DFT results

[GGA-PBEsol] orthorhombic NbWCu2Rh2 (Imm2, orthorhombic): density of states N(E) averaged over approximately E_F ± 0.2 eV = 0.997 states/eV per atom
[TPSS] cubic VMo3 (Fm-3m, cubic), at a pressure of 7.5 GPa: density of states N(E) averaged over approximately E_F ± 0.2 eV = 0.532 states/eV per atom, mean carrier speed at the Fermi energy = 6.530 10⁵ m/s
[GGA-PBEsol] monoclinic La4As2SbBi (P2/m, monoclinic), -1.2% uniaxial strain parallel to [100]: density of states N(E) averaged over approximately E_F ± 0.2 eV = 0.165 states/eV per atom, E_strain = 0.966 meV/atom, uniaxial stress σ (positive in tension) = -0.792 GPa
[HISS] PtCo3Al4 (Im-3m): density of states N(E) averaged over approximately E_F ± 0.2 eV = 0.176 states/eV per atom, degree of spin polarisation around E_F = 13.18 %, max. atomic spin moment m_s = 1.460 μ_B
[rSCAN] hexagonal HfFeGe (P63/mmc, hexagonal): density of states N(E) averaged over approximately E_F ± 0.2 eV = 1.053 states/eV per atom, degree of spin polarisation around E_F = -44.99 %, max. atomic spin moment m_s = 2.391 μ_B
[HSE06 hybrid DFT] Fe5CoPd2Ni2 (P4/mmm) (remark: doubtful: it relaxed to a cell whose proportions differ from the given one's by over 8%): density of states N(E) averaged over approximately E_F ± 0.2 eV = 0.283 states/eV per atom, degree of spin polarisation around E_F = -23.36 %, max. atomic spin moment m_s = 3.544 μ_B
[PBEsol+SOC] cubic Cr3Au (Pm-3n, cubic), lattice parameters set to V3Au values: density of states N(E) averaged over approximately E_F ± 0.2 eV = 1.340 states/eV per atom, max. atomic spin moment m_s = 0.001 μ_B
[HISS] tetragonal Hf3VRh4 (I4/mmm, tetragonal), lattice parameters set to Nb3VRh4 values: density of states N(E) averaged over approximately E_F ± 0.2 eV = 0.465 states/eV per atom, degree of spin polarisation around E_F = -0.14 %
[v2-sregTM] Mn2S3 (R-3c): density of states N(E) averaged over approximately E_F ± 0.2 eV = 0.475 states/eV per atom, max. atomic spin moment m_s = 2.334 μ_B
[r2SCAN meta-GGA] tetragonal ZrNbCoSi2 (I-4m2, tetragonal): density of states N(E) averaged over approximately E_F ± 0.2 eV = 0.533 states/eV per atom, degree of spin polarisation around E_F = 3.65 %, shear modulus (VRH average) = 62.30 GPa, isotropic Young's modulus in the Voigt–Reuss–Hill (VRH) scheme = 165.5 GPa, elastic stiffness coefficient c11 = 214.3 GPa, elastic stiffness coefficient c12 = 136.5 GPa
[rev-vdW-DF2] trigonal ordered SnS1.5Te0.5 (P3m1, trigonal), +3% uniaxial strain parallel to [1-100]: density of states N(E) averaged over approximately E_F ± 0.2 eV = 0.258 states/eV per atom, E_strain = 3.900 meV/atom, uniaxial stress σ (positive in tension) = 1.658 GPa
[GGA-PBEsol] cubic lutetium polonide (LuPo) (Fm-3m, cubic): density of states N(E) averaged over approximately E_F ± 0.2 eV = 0.676 states/eV per atom, mean carrier speed at the Fermi energy = 6.868 10⁵ m/s